Computed values

Formula, Space group, Case, Functional, Remark, Formation energy [eV per atom]
AlBNP, P3m1, -, r2SCAN, doubtful: it includes the strain energy of another functional's geometry, -0.36
CuPo, #216, -, PET-MAD-S 1.6 (machine-learned potential), -, 0.14
Ag8Si, I4/mmm, -, vdW-DF, doubtful: it includes the strain energy of another functional's geometry, 0.16
BaNbP2, #166, -, r2SCAN+SOC, -, -0.94
SrBaSb, I4/mmm, -, r2SCAN, -, -1.03
AlW4, #87, -, PET-OMat-S (machine-learned potential), -, 0.00
CuY2PSe2, #119, -, WC, doubtful: it includes the strain energy of another functional's geometry, -1.01
LaCoPtSi2, #129, spins ferromagnetic, HSE06, doubtful: it includes the strain energy of another functional's geometry, -0.92
Mg2Hg2ZnS5, #160, -, PET-OMat-S (machine-learned potential), -, -0.76
CuNi2AuIn2, Cmmm, -, r2SCAN, -, -0.04
Sc4IrCo3, #123, -, SevenNet-l3i5 (machine-learned potential), -, -0.57
Nb3AlN, Cmcm, -, r2SCAN, -, -0.76
AlCo3Ag, R3m, -, MACE-MPA-0 (machine-learned potential), -, 0.10
Ba3LiMg4, #123, -, r2SCAN+D3(BJ), doubtful: it includes the strain energy of another functional's geometry, 0.01
PuIn3, #123, -, PBEsol, not the ground state, -0.33
C4H6N2S2Pb, Pmmn, -, rVV10, -, 0.01
Zr8Fe2InGa5, I4/mmm, -, r2SCAN, -, -0.37
CaAg2GeO4, I222, -, PBEsol, -, -1.43
ZnGaSnBi3, #44, -, HSE06, -, 0.03
LiAg3HfTe4, P-43m, -, PET-MAD-S 1.6 (machine-learned potential), -, -0.56
Hg4Ag, #87, -, HSE06, doubtful: it includes the strain energy of another functional's geometry, 0.06
MoCu, Pnma, -, optB88-vdW, doubtful: it includes the strain energy of another functional's geometry, 0.25
Ta5VRhNi, #1, P1 order with 58% unlike pairs, r2SCAN, -, -0.19
MgGeIn2O5, #156, -, RPA@r2SCAN, -, -1.65